First-principles data

[r²SCAN+rVV10] C30H22Cl2CuN2O12 (P-1, No. 2): n-type DOS effective mass = 14 m₀, effective DOS N_c (T = 300 K) = 1.3e+21 cm^-3, gap to the next-higher conduction band in the same spin channel = 0.28 eV, E_CBM(opposite spin) − E_CBM = 0.27 eV, m*_DOS,h = 13 m₀, N_v at 300 K = 1.2e+21 cm^-3
[DFT (r2SCAN)] GdScV2O8 (I-4m2, No. 119): n-type DOS effective mass = 0.83 m₀, effective DOS N_c (T = 300 K) = 1.9e+19 cm^-3, gap to the next-higher conduction band in the same spin channel = 0.66 eV, E_CBM(opposite spin) − E_CBM = 0.04 eV, m_h* = 4.7 m₀, m*_DOS,h = 5.9 m₀
[r²SCAN+U] Ra2FeSbO6 (Fm-3m): n-type DOS effective mass = 1.0 m₀, effective DOS N_c (T = 300 K) = 2.7e+19 cm^-3, gap to the next-higher conduction band in the same spin channel = 0.19 eV, m_h* = 1.9 m₀, m*_DOS,h = 4.0 m₀, N_v at 300 K = 2e+20 cm^-3
[r²SCAN+rVV10] Na2PbNpCl8 (P2/m, No. 10): n-type DOS effective mass = 18 m₀, effective DOS N_c (T = 300 K) = 1.9e+21 cm^-3, gap to the next-higher conduction band in the same spin channel = 0.00 eV, E_CBM(opposite spin) − E_CBM = 0.73 eV, m_h* = 0.95 m₀, m*_DOS,h = 3.7 m₀
[r²SCAN+rVV10] ordered W0.75Mo0.25Te1.5Se0.5 (P3m1, No. 156): n-type DOS effective mass = 0.94 m₀, effective DOS N_c (T = 300 K) = 2.3e+19 cm^-3, ΔE to next CB = 0.72 eV, m_h* = 0.77 m₀, m*_DOS,h = 1.2 m₀, N_v at 300 K = 3.4e+19 cm^-3
[DFT (r2SCAN)] CsRb(IO3)2 (Pm): n-type DOS effective mass = 0.66 m₀, effective DOS N_c (T = 300 K) = 1.3e+19 cm^-3, ΔE to next CB = 0.33 eV, m_h* = 0.97 m₀, m*_DOS,h = 0.94 m₀, N_v at 300 K = 2.3e+19 cm^-3
[DFT (r2SCAN)] KEuCuH4 (P21/m): n-type DOS effective mass = 1.1 m₀, effective DOS N_c (T = 300 K) = 3e+19 cm^-3, gap to the next-higher conduction band in the same spin channel = 0.19 eV, E_CBM(opposite spin) − E_CBM = 0.40 eV, m*_DOS,h = 49 m₀, N_v at 300 K = 8.7e+21 cm^-3
[r²SCAN+rVV10] CoInTiTe3 (P21/m): n-type DOS effective mass = 3.8 m₀, effective DOS N_c (T = 300 K) = 1.8e+20 cm^-3, gap to the next-higher conduction band in the same spin channel = 0.00 eV, m_h* = 0.64 m₀, m*_DOS,h = 1.1 m₀, N_v at 300 K = 2.9e+19 cm^-3